DFT results

| crystal | space group | case | theory | result |
|---|---|---|---|---|
| Zr2Sc2MgN5 | I4/mmm | slab: large | r²SCAN | E_ads(H) from r2SCAN 0.15 eV |
| PtCd | P4/mmm | (101) surface, slab: large | r²SCAN | E_ads(H) from r2SCAN -0.55 eV; E_ads(S) from r2SCAN -1.23 eV; r2SCAN-calculated ΔΔE_ads(H − S) 0.68 eV |